Computed values

According to r2SCAN meta-GGA, tetragonal SnCuZr2 (P4/mmm) has a volume of 19.6 Å³ per atom. According to r2SCAN meta-GGA, tetragonal PdRh2Zr (P4/mmm) (fixed TiRh2Pd cell) has a density of states within about 0.2 eV of the Fermi level of 0.802 states/eV per atom, a mean Fermi velocity of 4.301 10⁵ m/s, a Drude plasma energy (mean over directions) of 5.882 eV, a Drude plasma energy (in the basal plane) of 5.954 eV, a Drude plasma energy (along c) of 5.735 eV and a resistivity times mean free path, ρλ (mean over directions) of 7.592 10⁻¹⁶ Ω m². At the vdW-DF3-opt1 level, Pt2Pd3Cu (P4/mmm) shows a density of states within about 0.4 eV of the Fermi level of 1.353 states/eV per atom. At the PET-MAD-S 1.6 (machine-learned potential) level, monoclinic In3Ga2P2Bi3 (C2) shows a shear modulus (Hill average) of 24.82 GPa, a Young's modulus (Hill average) of 62.98 GPa, a Poisson's ratio (Hill average) of 0.269, a longitudinal speed of sound in a polycrystal of 3.490 km/s, a transverse speed of sound in a polycrystal of 1.963 km/s and an elastic Debye temperature of 208.7 K. According to r2SCAN meta-GGA, orthorhombic BaTiF6 (barium fluorotitanate) (Cmme) (remark: doubtful: two programs disagree under PBEsol) has a lowest optical phonon at the zone centre (negative if imaginary) of -96.43 cm⁻¹. According to vdW-DF2, monoclinic CdAg2GeSe3Te (Cm) ((010) in-plane biaxial strain of +1.6%, no out-of-plane cell relaxation) (remark: without LO-TO splitting) has a highest zone-center phonon of 206 cm⁻¹. At the PBEsol+DMFT level, hexagonal TiC (titanium monocarbide) (P-6m2) shows a largest lasting moment of a d shell in the paramagnet of 0.000 μB, a largest instantaneous moment of a d shell of 1.508 μB and a mass enhancement of the quasiparticles of 1.057. At the DFT-LDA level, triclinic SnTeSe (P1) shows a volume of 26.7 Å³ per atom.